amorphous InGaZnO4 of low density (4.75 g/cm³), In atom (bonded to 5 O; 2.80 Å from the defect) at interstitial H (charge -1; as H on metal; nearest metals In at 1.9 Å, In at 2.1 Å, In at 2.8 Å, In at 2.8 Å and Zn at 2.9 Å); DFT (r2SCAN) (remark: not checked against measurements; a learned potential made the glass; the structure isn't a minimum in HSE06; usually not the lowest form at this charge; without the cell's charged background, about 0.2 eV higher per unit of positive charge; with the core hole its sign may differ); initial-state In 1s binding-energy shift (relative to its element's mean in the defect-free film): -0.17 eV; initial-state In 1s binding-energy shift (relative to the same atom without the defect): -0.27 eV
amorphous In-Ga-Zn oxide (In:Ga:Zn = 3:1:2), In atom (bonded to 6 O; to 5 O without the defect; 2.64 Å from the defect) at interstitial H (charge +1; as a hydroxyl; nearest metals In at 2.6 Å, In at 2.6 Å, In at 2.7 Å, Ga at 2.8 Å and Ga at 2.9 Å); DFT (r2SCAN) (remark: not checked against measurements; a learned potential made the glass; without the cell's charged background, about 0.2 eV higher per unit of positive charge; with the core hole its sign may differ); initial-state In 1s binding-energy shift (relative to its element's mean in the defect-free film): -0.10 eV; initial-state In 1s binding-energy shift (relative to the same atom without the defect): 0.04 eV
amorphous In-Ga-Zn-O (In:Ga:Zn = 2:1:1), In atom (with a share of the trapped electrons; neighbours O at 2.09, 2.13, 2.21 and 2.22 Å; nearest metal In at 2.84 Å; 2.54 Å from the defect) at interstitial H (charge -1; as a hydroxyl; nearest metals Ga at 2.4 Å, In at 2.5 Å, In at 2.6 Å, Zn at 2.7 Å and In at 3.0 Å); DFT (r2SCAN) (remark: not checked against measurements; a learned potential made the glass; it may ionize in a larger cell; metals trap two of the electrons, and in HSE06 such forms are almost never as stable as charge +1; without the cell's charged background, about 0.2 eV higher per unit of positive charge; with the core hole its sign may differ); initial-state In 1s binding-energy shift (relative to its element's mean in the defect-free film): 0.43 eV; initial-state In 1s binding-energy shift (relative to the same atom without the defect): 0.43 eV
glassy In2O3, In atom (bonded to 6 O; 2.90 Å from the defect) (the lower in shift of 2 such) at interstitial H (charge -1; as a hydroxyl; nearest metals In at 2.9 Å, In at 2.9 Å, In at 2.9 Å, In at 3.0 Å and In at 3.0 Å); DFT (r2SCAN) (remark: not checked against measurements; a learned potential made the glass; it may ionize in a larger cell; metals trap two of the electrons, and in HSE06 such forms are almost never as stable as charge +1; includes a lasting rearrangement of the glass; without the cell's charged background, about 0.2 eV higher per unit of positive charge; with the core hole its sign may differ); initial-state In 1s binding-energy shift (relative to its element's mean in the defect-free film): 0.02 eV; initial-state In 1s binding-energy shift (relative to the same atom without the defect): 0.13 eV
indium gallium oxide (amorphous, 3 In per 1 Ga), In atom (bonded to 6 O; 3.34 Å from the defect) at interstitial H (charge -1; as a hydroxyl; nearest metals Ga at 2.4 Å, Ga at 2.5 Å, In at 2.7 Å, Ga at 2.8 Å and In at 3.0 Å); DFT (r2SCAN) (remark: not checked against measurements; a learned potential made the glass; it may ionize in a larger cell; metals trap two of the electrons, and in HSE06 such forms are almost never as stable as charge +1; includes a lasting rearrangement of the glass; without the cell's charged background, about 0.2 eV higher per unit of positive charge; with the core hole its sign may differ); initial-state In 1s binding-energy shift (relative to its element's mean in the defect-free film): 0.20 eV; initial-state In 1s binding-energy shift (relative to the same atom without the defect): -0.41 eV
amorphous In-Ga-Zn-O (In:Ga:Zn = 1:1:2), In atom (bonded to 6 O; 3.68 Å from the defect) at an O vacancy holding one H (charge -1; as H on metal; the missing O was bonded to 1 In, 1 Ga and 2 Zn; nearest metals Zn at 2.1 Å, In at 2.3 Å, Zn at 2.3 Å, Ga at 2.5 Å and Ga at 3.4 Å); DFT (r2SCAN) (remark: not checked against measurements; a learned potential made the glass; metals trap two of the electrons, and in HSE06 such forms are almost never as stable as charge +1; includes a lasting rearrangement of the glass; without the cell's charged background, about 0.2 eV higher per unit of positive charge; with the core hole its sign may differ); initial-state In 1s binding-energy shift (relative to its element's mean in the defect-free film): -0.21 eV; initial-state In 1s binding-energy shift (relative to the same atom without the defect): 0.03 eV
amorphous In-Ga-Zn oxide (In:Ga:Zn = 5:1:6), In atom (bonded to 6 O; 2.91 Å from the defect) at interstitial H (charge +1; as a hydroxyl; nearest metals Zn at 2.3 Å, Zn at 2.5 Å, In at 2.5 Å, In at 2.7 Å and In at 2.9 Å); DFT (r2SCAN) (remark: not checked against measurements; a learned potential made the glass; without the cell's charged background, about 0.2 eV higher per unit of positive charge; with the core hole its sign may differ); initial-state In 1s binding-energy shift (relative to its element's mean in the defect-free film): 0.10 eV; initial-state In 1s binding-energy shift (relative to the same atom without the defect): 0.04 eV
amorphous In-Ga-Zn-O (In:Ga:Zn = 1:2:1), In atom (bonded to 6 O; 3.43 Å from the defect) at interstitial H (charge -1; as H on metal; nearest metals Zn at 1.7 Å, In at 2.0 Å, In at 2.6 Å, Zn at 3.0 Å and Ga at 3.1 Å); DFT (r2SCAN) (remark: not checked against measurements; a learned potential made the glass; usually not the lowest form at this charge; without the cell's charged background, about 0.2 eV higher per unit of positive charge; with the core hole its sign may differ); initial-state In 1s binding-energy shift (relative to its element's mean in the defect-free film): -0.14 eV; initial-state In 1s binding-energy shift (relative to the same atom without the defect): -0.43 eV
amorphous In-Ga-Zn oxide (In:Ga:Zn = 5:1:3), In atom (bonded to 6 O; 3.82 Å from the defect) at an O vacancy holding one H (charge +1; as H on metal; the missing O was bonded to 3 In and 1 Zn; nearest metals In at 1.9 Å, In at 2.5 Å, In at 2.5 Å, Zn at 2.6 Å and In at 3.3 Å); DFT (r2SCAN) (remark: not checked against measurements; a learned potential made the glass; includes a lasting rearrangement of the glass; without the cell's charged background, about 0.2 eV higher per unit of positive charge; with the core hole its sign may differ); initial-state In 1s binding-energy shift (relative to its element's mean in the defect-free film): 0.17 eV; initial-state In 1s binding-energy shift (relative to the same atom without the defect): -0.01 eV
indium zinc oxide (amorphous, 5 In per 1 Zn), In atom (neighbours O at 2.05, 2.07, 2.09 and 2.11 Å; H at 1.93 Å; nearest metal Zn at 3.11 Å; 1.93 Å from the defect) at interstitial H (charge -1; as H on metal; nearest metals In at 1.9 Å, In at 2.3 Å, Zn at 2.6 Å, Zn at 2.9 Å and In at 3.2 Å); DFT (r2SCAN) (remark: not checked against measurements; a learned potential made the glass; usually not the lowest form at this charge; without the cell's charged background, about 0.2 eV higher per unit of positive charge; with the core hole its sign may differ); initial-state In 1s binding-energy shift (relative to its element's mean in the defect-free film): -0.71 eV; initial-state In 1s binding-energy shift (relative to the same atom without the defect): -0.19 eV
indium gallium oxide (amorphous, 1 In per 1 Ga), In atom (bonded to 5 O and 1 H; to 6 O without the defect; 2.13 Å from the defect) at an O vacancy holding one H (charge +1; as H on metal; the missing O was bonded to 4 In; nearest metals In at 2.2 Å, In at 2.3 Å, In at 2.4 Å, In at 2.5 Å and In at 3.7 Å); DFT (r2SCAN) (remark: not checked against measurements; a learned potential made the glass; without the cell's charged background, about 0.2 eV higher per unit of positive charge; with the core hole its sign may differ); initial-state In 1s binding-energy shift (relative to its element's mean in the defect-free film): -0.03 eV; initial-state In 1s binding-energy shift (relative to the same atom without the defect): 0.29 eV
amorphous In-Ga-Zn oxide (In:Ga:Zn = 10:1:1), In atom (bonded to 6 O; 2.57 Å from the defect) at interstitial H (charge -1; as H on metal; nearest metals In at 1.9 Å, In at 2.2 Å, In at 2.6 Å, In at 3.2 Å and In at 3.3 Å); DFT (r2SCAN) (remark: not checked against measurements; a learned potential made the glass; usually not the lowest form at this charge; without the cell's charged background, about 0.2 eV higher per unit of positive charge; with the core hole its sign may differ); initial-state In 1s binding-energy shift (relative to its element's mean in the defect-free film): -0.07 eV; initial-state In 1s binding-energy shift (relative to the same atom without the defect): 0.07 eV